First-principles data

Compound  Symmetry  Method  Average nearest-neighbor distance around Y (CN = 7) [Å]  Average nearest-neighbor distance around Lu (CN = 7) [Å]
yttrium lutetium oxide YLu3O6  #8  DFT (r2SCAN)  2.351  2.329